Formula; Space group; Case; Functional; Remark; Result; measured
lutetium indium fluoride LuInF6; R-3, no. 148; -; r²SCAN+rVV10; -; magnetic moment per atom 0.00 μ_B/atom; -
KBr2F; P-6m2, no. 187; -; DD-r²SCANH with spin-orbit coupling; -; calculated bandgap energy 4.46 eV; -
Cs2Pd3Hg5; R-3m; -; r2SCAN meta-GGA; -; V/N 29.2 A^3/atom; -
ordered Na0.5Li1.5O; P-4m2, no. 115; -; r2SCAN meta-GGA; -; "crystallographic density Dx 2.17 g/cm^3; energy above the convex hull of competing phases 109 meV per atom"; -
calcium cerium bismuth oxide CaCeBi2O6; Cm, no. 8; -; r2SCAN meta-GGA; -; magnetic moment per atom 0.00 μ_B/atom; -
ferroelectric lithium tantalate; R3c, no. 161; -; HSE06 hybrid DFT; -; calculated bandgap energy 5.46 eV; band gap = 4.7 eV
FeSi-type GaPt; -; -; r2SCAN meta-GGA; -; V/N 14.9 A^3/atom; -
cesium aluminum sulfide CsAlS2; C2/c, no. 15; -; r2SCAN meta-GGA; -; calculated bandgap energy 4.09 eV; -
CuBr–CuI alloy (10% CuI) doped with Li to 10^16.5 cm⁻³ and grown at 190 °C at anion share 1; -; -; VASP (PBEsol with hybrid band edges); -; "log10 of the hole concentration in cm⁻³ 16.34; acceptor level EA 0.229 eV; log₁₀(compensating charge density/cm⁻³) 18.59; thermodynamic supersaturation -0.494 eV"; -
TiCu2; P6/mmm; -; r2SCAN meta-GGA; -; magnetic moment per atom 0.63 μ_B/atom; -
BaAcGaO4; I4mm; -; r2SCAN meta-GGA; -; "G 62 GPa; elastic modulus (E) 162 GPa"; -
BaMgHg2S4; I222; (010) surface; r²SCAN+rVV10; -; ionization potential (IP) 6.72 eV; -
Ga-doped Si (10^20.36 cm⁻³) grown at 1200 °C; -; -; HSE (25% exact exchange in Si, 33% in Ge) defect energies with mass action; in holes, at the solubility limit; base-10 logarithm of the doping limit per cm³ 20.06; -
uranium tungsten oxide UWO6; R-3, no. 148; -; r2SCAN meta-GGA; -; magnetic moment per atom 0.00 μ_B/atom; -
C14 Os2Zr; -; -; DFT (PBE); -; formation energy per atom -0.39 eV atom⁻¹; -
ZnNa2Si2O6; Fdd2, no. 43; -; r2SCAN meta-GGA; -; "crystallographic density Dx 3.11 g/cm^3; energy above the convex hull of competing phases -3 meV per atom; E_coh 5.27 eV atom⁻¹"; density = 3.1 g/cm³ (zinc chkalovite)